1. Zn3Al2Ge3N8 (Pm): PBEsol atomic volume 11 Å^3/atom
2. infinite-layer CaCuO2, +2.4% biaxial strain in the (001) plane: LDA atomic volume 12 Å^3/atom
3. TaW6Mo (P2/m), +1% biaxial strain in the (001) plane: EAM (force field) atomic volume 16 Å^3/atom
4. YH2Cl (P6/mmm): PBEsol atomic volume 16 Å^3/atom